Calculated properties

cyclo[CH2CHCHCHCHCH] adsorbed on Rh(100) / rev-vdW-DF2 / shortest C-Rh distance (adsorbate C, surface Rh): 2.12 angstrom / longest C-C bond length in the adsorbate: 1.52 angstrom